DFT results

When amorphous Si30Al12.2O16.8N41 is calculated with r2SCAN+rVV10 (remark: a learned potential made the glass), the mass density is 2.977 g/cm3, the elastic modulus (E) is 206 GPa, the average coordination number of the cations is 4.05, the mean bond length is 1.758 angstrom and the formation energy per atom is -1.62 eV per atom.
We ran r2SCAN+rVV10 on amorphous Zr17.8La13.5Si4.3O64.4 (remark: a learned potential made the glass) and found that its mass density is 5.491 g/cm3, its elastic modulus (E) is 110 GPa, its average coordination number of the cations is 6.40, its mean bond length is 2.260 angstrom and its formation energy per atom is -3.64 eV per atom.
When amorphous silver-selenium (9 at.% Ag and 91 at.% Se) is calculated with r2SCAN+rVV10 (remark: a learned potential made the glass), the mass density is 4.772 g/cm3, the elastic modulus (E) is 16.6 GPa, the average coordination number is 2.44, the mean bond length is 2.465 angstrom and the formation energy per atom is 0.0827 eV per atom.
We ran r2SCAN+rVV10 on amorphous germanium-antimony-selenium (13 at.% Ge, 48 at.% Sb and 39 at.% Se) (remark: a learned potential made the glass) and found that its mass density is 5.482 g/cm3, its elastic modulus (E) is 26.5 GPa, its average coordination number is 2.84, its mean bond length is 2.682 angstrom and its formation energy per atom is -0.0577 eV per atom.